DFT results

r2SCAN+rVV10 run on Ca4Pd3Bi8 (P-4m2) finished: bare Drude plasma energy = 4.34 eV, lowest of the three principal unscreened plasma energies = 1.88 eV, lowest-energy plasmon = 13.26 eV, plasmonic figure of merit −ε′/ε″ at 633 nm = 1.5, αs (opaque sample) = 28 %, luminous transmittance T_lum for a 10 nm thin film = 44 %
r²SCAN run on BaCu3Sb2 (C2/m) finished: bare Drude plasma energy = 3.08 eV, lowest of the three principal unscreened plasma energies = 1.96 eV, lowest-energy plasmon = 12.63 eV, αs (opaque sample) = 54 %, luminous transmittance T_lum for a 10 nm thin film = 32 %, width of the energy range where the principal components of Re ε differ in sign = 0.00 eV
r²SCAN run on Sc6Si2Te3Se (C2/m) finished: bare Drude plasma energy = 3.22 eV, lowest of the three principal unscreened plasma energies = 2.48 eV, lowest-energy plasmon = 16.66 eV, αs (opaque sample) = 59 %, luminous transmittance T_lum for a 10 nm thin film = 40 %, width of the energy range where the principal components of Re ε differ in sign = 0.06 eV
r2SCAN+rVV10 run on Y2ZnTe (R-3m) finished: bare Drude plasma energy = 3.40 eV, lowest of the three principal unscreened plasma energies = 2.80 eV, lowest-energy plasmon = 14.27 eV, plasmonic figure of merit −ε′/ε″ at 633 nm = 0.08, αs (opaque sample) = 55 %, luminous transmittance T_lum for a 10 nm thin film = 50 %
r²SCAN run on Sc3PS2 (Immm) finished: bare Drude plasma energy = 5.16 eV, lowest of the three principal unscreened plasma energies = 4.37 eV, lowest-energy plasmon = 1.96 eV, width of the transparency window above the plasmon = 0.00 eV, αs (opaque sample) = 46 %, luminous transmittance T_lum for a 10 nm thin film = 76 %
r2SCAN+rVV10 run on YScSb2 (P4/mmm) finished: bare Drude plasma energy = 2.30 eV, lowest of the three principal unscreened plasma energies = 2.24 eV, lowest-energy plasmon = 15.24 eV, αs (opaque sample) = 57 %, luminous transmittance T_lum for a 10 nm thin film = 31 %, width of the energy range where the principal components of Re ε differ in sign = 0.00 eV
r²SCAN run on La3Mg4Cu4 (Immm) finished: bare Drude plasma energy = 3.42 eV, lowest of the three principal unscreened plasma energies = 3.04 eV, lowest-energy plasmon = 11.26 eV, plasmonic figure of merit −ε′/ε″ at 633 nm = 0.67, αs (opaque sample) = 32 %, luminous transmittance T_lum for a 10 nm thin film = 29 %
r²SCAN run on Ca2YCu9 (R-3m) finished: bare Drude plasma energy = 4.18 eV, lowest of the three principal unscreened plasma energies = 4.00 eV, lowest-energy plasmon = 9.43 eV, plasmonic figure of merit −ε′/ε″ at 633 nm = 0.83, αs (opaque sample) = 28 %, luminous transmittance T_lum for a 10 nm thin film = 38 %
r²SCAN run on Ca4PdPt (C2/c) finished: bare Drude plasma energy = 2.14 eV, lowest of the three principal unscreened plasma energies = 1.89 eV, lowest-energy plasmon = 9.83 eV, plasmonic figure of merit −ε′/ε″ at 633 nm = 0.95, αs (opaque sample) = 38 %, luminous transmittance T_lum for a 10 nm thin film = 52 %
r²SCAN run on LaRhSi2 (Pnma) finished: bare Drude plasma energy = 2.03 eV, lowest of the three principal unscreened plasma energies = 1.44 eV, lowest-energy plasmon = 15.16 eV, αs (opaque sample) = 46 %, luminous transmittance T_lum for a 10 nm thin film = 29 %, width of the energy range where the principal components of Re ε differ in sign = 0.00 eV
r²SCAN run on BaLaNi2P2 (P-3m1) finished: bare Drude plasma energy = 3.50 eV, lowest of the three principal unscreened plasma energies = 1.29 eV, lowest-energy plasmon = 12.13 eV, αs (opaque sample) = 53 %, luminous transmittance T_lum for a 10 nm thin film = 45 %, width of the energy range where the principal components of Re ε differ in sign = 0.00 eV
r²SCAN run on Rb2In7Bi (P-4m2) finished: bare Drude plasma energy = 3.75 eV, lowest of the three principal unscreened plasma energies = 1.56 eV, lowest-energy plasmon = 10.08 eV, plasmonic figure of merit −ε′/ε″ at 633 nm = 0.06, αs (opaque sample) = 41 %, luminous transmittance T_lum for a 10 nm thin film = 26 %
r²SCAN run on MgVNi6 (P4/mmm) finished: bare Drude plasma energy = 2.55 eV, lowest of the three principal unscreened plasma energies = 2.02 eV, lowest-energy plasmon = 11.03 eV, plasmonic figure of merit −ε′/ε″ at 633 nm = 0.40, αs (opaque sample) = 32 %, luminous transmittance T_lum for a 10 nm thin film = 11 %
r²SCAN run on Ba5GeSi2 (I4/mcm) finished: bare Drude plasma energy = 1.45 eV, lowest of the three principal unscreened plasma energies = 0.81 eV, lowest-energy plasmon = 9.41 eV, αs (opaque sample) = 57 %, luminous transmittance T_lum for a 10 nm thin film = 33 %, width of the energy range where the principal components of Re ε differ in sign = 0.00 eV
r²SCAN run on CaSc2Mg (P4mm) finished: bare Drude plasma energy = 2.62 eV, lowest of the three principal unscreened plasma energies = 2.01 eV, lowest-energy plasmon = 11.19 eV, plasmonic figure of merit −ε′/ε″ at 633 nm = 0.41, αs (opaque sample) = 40 %, luminous transmittance T_lum for a 10 nm thin film = 32 %
r²SCAN run on Hf3NbSn2C2 (P3m1) finished: bare Drude plasma energy = 4.66 eV, lowest of the three principal unscreened plasma energies = 3.00 eV, lowest-energy plasmon = 18.12 eV, αs (opaque sample) = 45 %, luminous transmittance T_lum for a 10 nm thin film = 28 %, width of the energy range where the principal components of Re ε differ in sign = 0.00 eV